1. monoclinic Li3AsSe3S (space group Cm, #8), on the lattice of Li3SbSe3S: rev-vdW-DF2 computed band gap 1.11 eV